Computed values

Calculations on the band of the O-H stretch of weakly hydrogen-bonded OH bonded to Si (2 modes per cell) at the reacting site before the step O-HfCl3* + HCOOH → O-HfCl2(O2CH)* + HCl (earlier: HfCl4 binds at O-H and loses Cl as HCl) on SiO2(101) (α-cristobalite, 4.9 single silanols/nm²) (computational cell 1.6 nm² in area) with r2SCAN+rVV10 (remark: such values missed their lab check in r2SCAN+rVV10; rough for a hydrogen-bonded group) yield an anharmonic wavenumber (Morse estimate) of 3589 cm-1.

With r2SCAN+rVV10, we obtain for the band of the O-H stretch of hydrogen-bonded OH bonded to two Hf (the higher in wavenumber of 2 such; one mode per cell) at the reacting site before the step O-H* + O-HfCl3* → (O)2HfCl2* + HCl (earlier: HfCl4 binds at O-H and loses Cl as HCl; one surface proton had also moved) on hydroxylated m-HfO2(001) with 7.6 bridging OH/nm² (computational cell 1.1 nm² in area) (remark: such values missed their lab check in r2SCAN+rVV10; rough for a hydrogen-bonded group) an anharmonic wavenumber (Morse estimate) of 3341 cm-1.

Calculations on the band of the O-H stretch of hydrogen-bonded OH bonded to Ga and In (one mode per cell) at the reacting site after the step O-ZrCl3* + H2O → O-ZrCl2(OH)* + HCl (earlier: ZrCl4 binds at O-H and loses Cl as HCl) on amorphous InGaZnO4 surface model (OH coverage = 6.9 nm⁻²) (computational cell 1.2 nm² in area) with r2SCAN+rVV10 (remark: such values missed their lab check in r2SCAN+rVV10; one small patch, and a learned potential made the glass; other bonds also changed, which the equation doesn't show; the product may have lower forms; rough for a hydrogen-bonded group) yield an anharmonic wavenumber (Morse estimate) of 3033 cm-1.

With r2SCAN+rVV10, we obtain for the band of the antisymmetric N-H stretch of hydrogen-bonded NH2 bonded to Ru and Si (one mode per cell) at the reacting site after the step Ru(chd)(CO)3 → Ru(chd)(CO)2* + CO (chd = 1,3-cyclohexadiene) on β-Si3N4(0001) with NH2 and NH coverages of 6.0 and 6.0 nm⁻² (computational cell 1.5 nm² in area) (remark: such values missed their lab check in r2SCAN+rVV10; the product may have lower forms; rough for a hydrogen-bonded group) an anharmonic wavenumber (Morse estimate) of 3321 cm-1.